Simulation summary

bilayer of a-ZrO$_2$ on top of a-SiO$_2$, O atom (bonded to 3 Zr at 1.96 to 2.18 Å; 3.3 Å from the defect's centre; 1.5 Å into the amorphous ZrO2 from the interface) at an O vacancy (charge +1; spin moment 1 μB; 2.8 Å into the amorphous ZrO2 from the interface) in a stack by PBEsol ΔSCF on HSE06 geometries (remark: atoms' shifts narrowly missed their lab check; one small model of the interface; the mean of any spin-split line; includes a wider rearrangement of the stack; atoms move off their sites) -> O 1s CLS vs. mean BE inside defect-free a-ZrO$_2$ 0.19 eV
Sn interstitial in a-Ru$_{70}$Ta$_{30}$, starting positions at the largest voids, after relaxation, mean over sites by PBEsol on r²SCAN geometries (remark: not checked against measurements; a learned potential made the glass) -> solution energy with respect to elemental bulk Sn 0.27 eV, saddle-point solution energy of the lowest-barrier hop vs. bulk Sn 2.18 eV
4H-silicon carbide (space group P6$_3$mc), S-C pair ($\mathrm{S_{C}}$–$\mathrm{C_{Si}}$), 4H polytype, charge +1, spin 1/2, on the hexagonal site of C and the quasi-cubic site of Si, about Cs symmetry, nucleus: C with 4 Si at 1.88 to 1.90 Å, 4.38 Å from the atom with the most spin by r²SCAN on HSE06 geometries (remark: in a test radical the isotropic part was over 25% off the all-electron value) -> ¹³C isotropic hyperfine parameter a$_{iso}$ 17.9 MHz, dipolar ¹³C hyperfine coupling constant T (A∥ = a$_{iso}$ + 2T) 1.51 MHz
silicon, Sb-Pt pair ($\mathrm{Sb_{Si}}$–$\mathrm{Pt_{Si}}$), lowest formation energy configuration for each q by r²SCAN (remark: the spin is unsure) -> defect relaxation volume for q = 0 10.8 Å^3, biaxial strain coefficient of the defect formation energy ((001) plane, tensile positive), lowest value over all orientations, charge state 0 -150 meV/%, max. slope of formation energy vs. (001) biaxial tensile strain across orientational variants of the defect, charge 0 -49 meV/%, strain derivative of the defect formation energy for uniaxial stress along [110] (tensile strain positive), charge state 0, minimum over defect orientations -96 meV/%, strain derivative of the defect formation energy for uniaxial stress along [110] (tensile strain positive), charge state 0, maximum over defect orientations 27 meV/%